HSE06+rVV10 on r2SCAN+rVV10 geometries gives a single Na atom on free-standing graphene with a V_C monovacancy, 4% biaxial tensile strain (remark: the same calculation in r2SCAN+rVV10 missed its lab check) a binding energy (at its deepest site, against the free atom, positive if bound) of 2.39 eV, an energy relative to the free atom (at the transition state for passing through) of 1.54 eV, an energy relative to an adatom on the pristine sheet (at its deepest site) of -1.20 eV and an energy relative to an adatom on the pristine sheet (at the transition state for passing through) of 2.73 eV.
rev-vdW-DF2 gives MoCl4 adsorbed on the CH3-precovered Si-terminated Mo3Si(110) surface (7.4 CH3/nm²) (slab area 1.35 × 10⁻¹⁴ cm² per cell) (remark: this method missed its lab check on clean surfaces; the layer has a lower arrangement that the search missed) an adsorption energy (negative if bound) of -0.34 eV.
HSE gives arsenic incorporated on the oxygen sublattice (As_O) in rhombohedral yttrium oxyfluoride (remark: a charge may not be stable; the host's gap may be too narrow; not checked against measurements) a transition level above valence band (+1/0) of 3.33 eV, a transition level below conduction band (+1/0) of 3.31 eV, a transition level above valence band (0/-1) of 3.38 eV and a transition level below conduction band (0/-1) of 3.26 eV.
HSE06 ΔSCF on r2SCAN geometries gives the complex formed by germanium incorporated on the zirconium sublattice and nitrogen incorporated on the oxygen sublattice (Ge_Zr–N_O) in m-zirconium dioxide (charge +1, on the O site with 3 Zr at 2.05 to 2.16 Å, atom: Zr with 6 O at 2.03 to 2.30 Å and 1 N at 2.26 Å, 2.3 Å from the defect) (remark: such values missed their lab check, which had only other elements) a core-level Zr 3d binding-energy shift (relative to the perfect crystal) of 0.11 eV.